crystal & space group & theory & formation energy referenced to the Cm phases of In4GaAlAs6 and In4GaAlP6 [meV atom⁻¹] \\
\hline
monoclinic In4GaAlAs5P & Cm & PBE & 4.605 \\